First-principles data

With r²SCAN+rVV10, we obtain for Rb$_{2}$LiBaBr$_{5}$ (space group Cmc2$_{1}$, orthorhombic) a mean electron mass of 0.95 m_e.